Computed values

With HSE06, we obtain for kesterite-type CuInS4Zn2 a theoretical direct gap E_g^dir of 2.03 eV, a theoretical SOC-corrected band gap of 2.02 eV, a mass density of 4.38 g cm⁻³ and an energy relative to competing phases of 2 meV per atom.